Computed values

* KVCl4 (I41/amd): r²SCAN+U+rVV10 V magnetic moment 1.66 μB
* Fe₂TiGe (P4/mmm): r2SCAN meta-GGA Fe magnetic moment 2.65 μB, Ti magnetic moment -0.62 μB